Computed values

At the HSE06 at r2SCAN's lattice level, a complex of substitutional beryllium on the silicon site and substitutional phosphorus on the silicon site in 4H-SiC (4H polytype, charge 0, C1 symmetry, local vibrational mode: the 2nd highest of 3, mainly a stretch of C-Be, in a phonon gap) (remark: its lab check passed, but had no case like this) shows a harmonic wavenumber of 713 cm-1.
According to PBEsol at r2SCAN's lattice, a complex of substitutional manganese on the gallium site and substitutional silicon on the gallium site in GaN (gallium nitride) (charge +1, Cs symmetry, local vibrational mode: the 3rd highest of 8) (remark: may lie within the host's longitudinal optical band) has a harmonic wavenumber of 753 cm-1.
At the rev-vdW-DF2 level, the band of the Co-C stretch of CH bonded to two C and Co (one mode per cell) at the reacting site after the step CoCp(CO)2 → Co(C5H5)(CO)* + CO* on clean (110) surface of molybdenum (1.1 nm² cell) (remark: such values missed their lab check in r2SCAN+rVV10; the product may have lower forms) shows a harmonic wavenumber of 344 cm-1.
According to r2SCAN+rVV10, the band of the torsion of CH3 bonded to C (mixed with the motion of the slab's own bonds; one mode per cell) at the reacting site after the step Si-H* + Hf(NEtMe)4 → Si-Hf(NEtMe)3* + HNEtMe on H-terminated Si0.5Ge0.5(100)-(2×1) (one H per dimer atom) (1.2 nm² cell) (remark: one random arrangement of the alloy; the product may have lower forms; less sure, as it couples to atoms that were held) has a harmonic wavenumber of 324 cm-1 and a harmonic wavenumber with D in place of H of 251 cm-1.
At the r2SCAN+rVV10 level, the band of the rock of CH3 bonded to N (the 2nd highest in wavenumber of 4 such; one mode per cell) at the reacting site after the step SiMe3(NMe2) → SiMe3* + NMe2* on clean (110) surface of copper (1.1 nm² cell) (remark: such values missed their lab check in r2SCAN+rVV10; the product may have lower forms) shows a harmonic wavenumber of 1136 cm-1 and a harmonic wavenumber with D in place of H of 916 cm-1.
At the RPBE at r2SCAN's lattice level, a complex of substitutional oxygen on the arsenic site and a hydrogen interstitial in GaAs (gallium arsenide) (charge +2, Cs symmetry, local vibrational mode: the highest of 5, mainly a stretch of O-H) shows a harmonic wavenumber (64-site cell, one k-point) of 3513 cm-1.
At the DFT-PBEsol level, the band of the Si-O stretch of OH bonded to Si (mixed with the motion of the slab's own bonds; the higher in wavenumber of 2 such; one mode per cell) at the reacting site before the step O-MoCl4* + H2O → O-MoCl3(OH)* + HCl (earlier: MoCl5 binds at O-H and loses Cl as HCl) on α-cristobalite SiO2(101) with a single-silanol density of 4.9 nm⁻² (1.6 nm² cell) (remark: such values missed their lab check in r2SCAN+rVV10) shows a harmonic wavenumber of 950 cm-1.
According to HSE06 at r2SCAN's lattice, a complex of substitutional aluminum on the lanthanum site and substitutional nitrogen on the oxygen site in hexagonal La2O3 (space group #164) (charge +4, at a 4-fold site of O, C1 symmetry, local vibrational mode: the highest of 6) (remark: its lab check passed, but had no case like this) has a harmonic wavenumber of 1249 cm-1.
At the r2SCAN+rVV10 level, the band of the C-H stretch of CH3 bonded to two Rh (the lower in wavenumber of 2 such; one mode per cell) at the reacting site after the step OMe* → O* + CH3* (earlier: OMe is adsorbed alone) on clean (111) surface of rhodium (1.0 nm² cell) (remark: such values missed their lab check in r2SCAN+rVV10; the product may have lower forms) shows a harmonic wavenumber of 2482 cm-1, an anharmonic wavenumber (Morse estimate) of 2347 cm-1 and a harmonic wavenumber with D in place of H of 1809 cm-1.
According to rev-vdW-DF2, the band of the antisymmetric N-H stretch of NH2 bonded to Hf (the higher in wavenumber of 2 such; one mode per cell) at the reacting site after the step N-HfCl2(NH2)* + NH3 → N-HfCl(NH2)2* + HCl (earlier: HfCl4 binds at N-H and loses Cl as HCl, then NH3 replaces the grafted group's Cl with NH2, releasing HCl) on β-Si3N4(0001) with 6.0 NH2 and 6.0 NH per nm² (1.5 nm² cell) (remark: such values missed their lab check in r2SCAN+rVV10; the product may have lower forms) has a harmonic wavenumber of 3476 cm-1.
At the DFT-PBEsol level, the band of the Si-C stretch of CH2 bonded to C and Si (one mode per cell) at the reacting site after the step Si-H* + Si(nPr)Cl3 → Si-Si(nPr)Cl2* + HCl on Si(100)-(2×1), with one H on each dimer atom (1.2 nm² cell) (remark: the product may have lower forms) shows a harmonic wavenumber of 718 cm-1.
At the rev-vdW-DF2 level, the band of the scissor of CH2 bonded to C and Ru (one mode per cell) at the reacting site after the step Ru(dmbd)(CO)3 → Ru(dmbd)(CO)2* + CO (dmbd = 2,3-dimethylbutadiene) on hydroxylated α-Al2O3(0001), with 15.3 bridging OH per nm² (1.4 nm² cell) (remark: such values missed their lab check in r2SCAN+rVV10; the product may have lower forms) shows a harmonic wavenumber of 1452 cm-1.